compound & symmetry & theory & result \\
\hline
L12 ZrIr3 & Pm-3m & DFT (PBE) & net magnetic moment 0.0 μB per atom \\
Li$_5$Cr$_2$RuO$_8$ & C2 & r2SCAN meta-GGA & largest atomic moment 2.17 μB; magnetisation 0.00 T; lead of parallel spins over the best other order -51 meV per magnetic atom \\